With PBEsol, we obtain for lithium indate (LiInO2) [R-3m] (ε_[0001] = -0.75%, uniaxial) an average transverse strain of 0.101 %.
With PBE, we obtain for NiIn4 [I4/mmm] a mean density of states in a window of roughly ±0.2 eV centred on EF of 0.481 states/eV per atom.
Calculations on Ni2Co2SiGe3 [Pm] with r²SCAN yield a density ρ of 7.812 g/cm^3, an average nearest-neighbor distance ⟨dNN⟩ of 2.307 Å, a cell length a of 5.133 Å, a cell length b of 3.381 Å, a c-axis length of 5.894 Å and a lattice angle β of the conventional cell of 90.35 deg.
With HSE06@PBE, we obtain for SnZnO2 [P4mm] a calculated bandgap energy of 2.23 eV.
With r²SCAN, we obtain for Nb4S3Te5 [Pm] (remark: doubtful: it includes the strain energy of another functional's geometry) an enthalpy of formation of -0.75 eV atom⁻¹.
With HSE06@PBE, we obtain for Zn2HgS2Se [Cm] a calculated bandgap energy of 1.93 eV.
Calculations on Ni2GeSi [Pmc2_1] ((001) in-plane biaxial strain of +1.5%) with SevenNet-l3i5 (machine-learned potential) yield a mean atomic volume of 12.9 Å^3/atom.
Calculations on AlBNP [P3m1] with PBE+D3 yield a calculated Eg^dir of 1.398 eV.